Simulation summary

Formula	Functional	Remark	W Hirshfeld charge (product) [e]	Si Hirshfeld charge (product) [e]
gas-phase insertion WH2Cp2 + SiHCl → WH(SiH2Cl)Cp2	ωB97X-D3(BJ)	-	0.15	0.14
the gas-phase insertion WBr5 + SiCl2 → W(SiBrCl2)Br4	ωB97X-D3(BJ)	the bond is only partly broken in the product	0.26	0.22
insertion reaction WCl₅ + SiHCl → W(SiHCl₂)Cl₄ in the gas phase	ωB97X-D3(BJ)	the bond is only partly broken in the product	0.36	0.24